compound	symmetry	functional	result
intermetallic CaMg14Ti	P-6m2, No. 187	r2SCAN	N_3d(EF) of Ca in states/(eV·Ca atom) 0.89; N_3d(EF) of Ti in states/(eV·Ti atom) 2.21
V6CrGe	Amm2	r2SCAN	N_3d(EF) of V in states/(eV·V atom) 0.97; N_3d(EF) of Cr in states/(eV·Cr atom) 0.92; N_4s(EF) of Ge in states/(eV·Ge atom) 0.036; N_4p(EF) of Ge in states/(eV·Ge atom) 0.18
yttrium aluminum germanide YAlGe	I4/mmm, No. 139	r2SCAN	N_4d(EF) of Y in states/(eV·Y atom) 0.58; N_3p(EF) of Al in states/(eV·Al atom) 0.26; N_4s(EF) of Ge in states/(eV·Ge atom) 0.016; N_4p(EF) of Ge in states/(eV·Ge atom) 0.24
intermetallic MnNiRh2	I-4m2, No. 119	r2SCAN	N_3d(EF) of Mn in states/(eV·Mn atom) 0.39; N_3d(EF) of Ni in states/(eV·Ni atom) 0.99; N_4d(EF) of Rh in states/(eV·Rh atom) 1.08
ordered Zr0.5Ti0.5Fe	P4/mmm, No. 123	r2SCAN	N_4d(EF) of Zr in states/(eV·Zr atom) 0.43; N_3d(EF) of Ti in states/(eV·Ti atom) 0.50; N_3d(EF) of Fe in states/(eV·Fe atom) 0.87
intermetallic Ti2CrIr	P4/mmm, No. 123	r2SCAN	N_3d(EF) of Ti in states/(eV·Ti atom) 0.42; N_3d(EF) of Cr in states/(eV·Cr atom) 0.70; N_5d(EF) of Ir in states/(eV·Ir atom) 0.086
LaPaTe4	P21/m	r²SCAN+rVV10	N_5d(EF) of La in states/(eV·La atom) 0.11; N_4f(EF) of La in states/(eV·La atom) 0.030; N_6d(EF) of Pa in states/(eV·Pa atom) 0.13; N_5f(EF) of Pa in states/(eV·Pa atom) 0.69; N_5s(EF) of Te in states/(eV·Te atom) 0.004; N_5p(EF) of Te in states/(eV·Te atom) 0.086
intermetallic Nb2PdAl	P4/mmm, No. 123	r2SCAN	N_4d(EF) of Nb in states/(eV·Nb atom) 0.90; N_4d(EF) of Pd in states/(eV·Pd atom) 0.28; N_3p(EF) of Al in states/(eV·Al atom) 0.14
SrAu2GaSn	I-4m2	r2SCAN	N_4d(EF) of Sr in states/(eV·Sr atom) 0.43; N_5d(EF) of Au in states/(eV·Au atom) 0.10; N_4s(EF) of Ga in states/(eV·Ga atom) 0.087; N_4p(EF) of Ga in states/(eV·Ga atom) 0.47; N_5s(EF) of Sn in states/(eV·Sn atom) 0.062; N_5p(EF) of Sn in states/(eV·Sn atom) 0.46
Mn(O2)F4	P-1	r²SCAN+rVV10	N_3d(EF) of Mn in states/(eV·Mn atom) 0.96; N_2p(EF) of O in states/(eV·O atom) 0.38; N_2p(EF) of F in states/(eV·F atom) 0.11
barium nickel platinum antimonide Ba2NiPt3Sb4	P-4m2, No. 115	r2SCAN	N_5d(EF) of Ba in states/(eV·Ba atom) 0.45; N_3d(EF) of Ni in states/(eV·Ni atom) 1.14; N_5d(EF) of Pt in states/(eV·Pt atom) 0.35; N_5s(EF) of Sb in states/(eV·Sb atom) 0.068; N_5p(EF) of Sb in states/(eV·Sb atom) 0.48
hafnium iridium silicide Hf3Ir6Si5	Pmmn, No. 59	r2SCAN	N_5d(EF) of Hf in states/(eV·Hf atom) 0.36; N_5d(EF) of Ir in states/(eV·Ir atom) 0.23; N_3p(EF) of Si in states/(eV·Si atom) 0.13
SrPdP	I41md	r2SCAN	N_4d(EF) of Sr in states/(eV·Sr atom) 0.21; N_4d(EF) of Pd in states/(eV·Pd atom) 0.34; N_3p(EF) of P in states/(eV·P atom) 0.56
intermetallic Nb2VIn	P4/mmm, No. 123	r2SCAN	N_4d(EF) of Nb in states/(eV·Nb atom) 0.62; N_3d(EF) of V in states/(eV·V atom) 0.60; N_5s(EF) of In in states/(eV·In atom) 0.008; N_5p(EF) of In in states/(eV·In atom) 0.15
niobium nickel silicide Nb6Ni16Si7	Fm-3m, No. 225	r2SCAN	N_4d(EF) of Nb in states/(eV·Nb atom) 0.98; N_3d(EF) of Ni in states/(eV·Ni atom) 0.62; N_3p(EF) of Si in states/(eV·Si atom) 0.19
lanthanum indium silicide La12InSi6	Im-3, No. 204	r2SCAN	N_5d(EF) of La in states/(eV·La atom) 0.58; N_4f(EF) of La in states/(eV·La atom) 0.041; N_5s(EF) of In in states/(eV·In atom) 0.003; N_5p(EF) of In in states/(eV·In atom) 0.13; N_3p(EF) of Si in states/(eV·Si atom) 0.071